Simulation summary

DFT-PBEsol run on Ni2BC (Pbcm), 2 + 2 superlattice finished: average distance between C and its 2 nearest neighbours = 1.510 angstrom